DFT results

## tetragonal Nb4FeP (space group I422), (112) surface plane
r²SCAN results
work function: 3.90 eV

## tetragonal TiMoN2 (space group P4/mmm), (110) surface plane
r²SCAN results
work function: 3.38 eV

## orthorhombic MgVO3 (space group Cmcm)
PET-OMat corrected by r2SCAN, by classical dynamics results
mean linear thermal expansion from 300 K to 1200 K in dynamics under a potential corrected by DFT: 5.6 10⁻⁶/K

## tetragonal Sr4Nb3O10 (space group I4/mmm), u: 2.1, j: 0.48, double counting: following, bands: pbesol, kelvin: 600
PBEsol+DMFT at 600 K with U = 2.1 eV and J = 0.48 eV results
magnetic ions' share of the states at the poorer edge of the gap by DMFT, taken as 0 if there is no gap or a wide band sets it: 0.00 %

## rhombohedral MnGe2Se4 (space group R-3m)
r2SCAN+rVV10 results
largest atomic moment: 3.85 μB
magnetisation: 0.00 T
size of the spin polarisation at Fermi level: 0.00 %
lead of parallel spins over the best other order: -45 meV per magnetic atom

## Pb2MgWO6 (space group Fm-3m)
r²SCAN results
calculated band gap: 2.81 eV

## Cr(BF4)F (space group C2/c)
r2SCAN+U results
energy of formation: -2.91 eV per atom

## rhombohedral K2Na2ZnP2 (space group R-3m)
HSE results
calculated least direct gap: 1.78 eV